DFT results

crystal; symmetry; system; method; remark; result
Nb/RuO₂(110) (single adatom, bare surface); -; surface reactions not excluded; GGA-PBEsol; "the same calculation in r2SCAN+rVV10 missed its lab check; it reacts with the surface, and a lower structure may well be missing; the program warned about an electronic state; the slab's magnetism may be an artefact"; binding energy against the free atom (positive if bound) 10.46 eV
bare tetragonal SrTiO3(001), SrO-ended; -; ordered monolayer of the sulfonic acid C6H6O3S (R-SO3H → RSO3* + H*, R = phenyl, H* on a surface anion), areal density 2.2 nm⁻², 2-molecule supercell; BEEF-vdW on rev-vdW-DF2 geometries; "this kind of calculation missed its lab check; such changes were mostly too negative"; change in work function on coating (the step in the vacuum level, with no band bending) 1.59 eV
molybdenum monocarbide; #187; vacancy-mediated K diffusion, substituting for Mo, as a complex with a vacant Mo site; optB86b-vdW on r²SCAN geometries; "not checked against measurements; the host rearranges differently round the pair and the lone vacancy"; solute-vacancy binding energy (positive if they attract) 3.05 eV
tungsten carbide; #187; vacancy-mediated vanadium diffusion, W sublattice, paired with V_W, rich limits at the elemental references or the onset of spontaneous vacancy formation, other compounds not considered; r²SCAN; "this method missed its lab check; diffusion in real samples may be far faster"; "activation energy of diffusion with equilibrium vacancies (W-rich) 10.01 eV; activation energy of diffusion with equilibrium vacancies (C-rich) 9.55 eV"
adsorbate-free Ru(0001); -; "band of the antisymmetric deformation of CH3 bonded to N (mixed with the umbrella of CH3 bonded to N; the higher in wavenumber of 2 such; 2 modes per cell) at the reacting site before the step SiMe3* → SiMe2* + Me* (earlier: SiMe3(NMe2) dissociates at its bond to NMe2), cell area 1.0 nm²"; rev-vdW-DF2; such values missed their lab check in r2SCAN+rVV10; harmonic wavenumber (intensity-weighted mean) 1441 cm-1
Σ3 (112)[11̄0] symmetric tilt grain-boundary diffusion of the substitutional Nb–vacancy pair, vacancy on Al sites, in CsCl-type IrAl; -; -; r²SCAN; not checked against measurements; segregation energy from the same defect in bulk IrAl (negative if bound) -0.50 eV
cubic diamond (carbon); -; Mo at a substitutional site (MoC), defect charge +1, electron spin 1/2, point symmetry close to C_2v; PBEsol on HSE06 geometries; -; "net spin on all the C atoms 0.29 electrons; net spin on all the Mo atoms 0.71 electrons"
Cl loss from SiCl₄* to give SiCl₃* and Cl* on the Si-terminated (101̄2) facet of TaSi₂ already carrying 6.5 I adatoms per nm²; -; surface cell area 1.53 nm²; RPBE//rev-vdW-DF2; "the surface itself rearranges; an adsorbed state may be short-lived; the barrier may be too high, as the path starts above the reactants' lowest state; the layer rearranges into a higher form than its reference, and a lower one may exist; the search may have missed a lower arrangement of the layer; DFT didn't follow the whole path; the reactant is unbound in this method, so this means little"; activation barrier from the adsorbed reactant 4.02 eV
Si₂Cl₆ on Si-terminated tetragonal MoSi₂(112) with 8.1 CO nm⁻² preadsorbed; -; surface cell area 1.24 nm²; rev-vdW-DF2; "the surface itself rearranges; the layer rearranges into a lower form than its reference; an adsorbed state may be short-lived; the layer has a lower arrangement that the search missed; may include a further rebuilding of the surface"; "net Bader charge on the adsorbate 0.01 e; work function change on adsorption -0.16 eV; highest harmonic wavenumber of the adsorbate 594 cm-1"
SiHMe3 adsorbed on bare Cu2O(111); -; molecular adsorbate, areal density 0.81 nm⁻²; r²SCAN+rVV10; "not checked against measurements; at best metastable, as a reacted form is lower in r2SCAN+rVV10"; adsorption energy (negative if bound) -1.16 eV
amorphous oxide of In and Ga in the atomic ratio 1:2; -; "Ga atom (bonded to 5 O; 3.83 Å from the defect) at an O vacancy with one H 2.3 Å away (charge -1; as H on metal; the missing O was bonded to 1 In and 3 Ga; the metals nearest to the vacant site are Ga at 1.6 Å, Ga at 1.7 Å, Ga at 2.3 Å, In at 2.7 Å and Ga at 3.3 Å)"; r²SCAN; "not checked against measurements; a learned potential made the glass; metals trap two of the electrons, and in HSE06 such forms are almost never as stable as charge +1; without the cell's charged background, about 0.2 eV higher per unit of positive charge; with the core hole its sign may differ"; "initial-state Ga 1s binding-energy shift (relative to its element's mean in the defect-free film) -0.01 eV; initial-state Ga 1s binding-energy shift (relative to the same atom without the defect) 0.06 eV"
molybdenum phosphide; #187; Zn-for-P substitution (ZnP); optB86b-vdW on r²SCAN geometries; not checked against measurements; solution energy (against bulk Zn and bulk P) 2.12 eV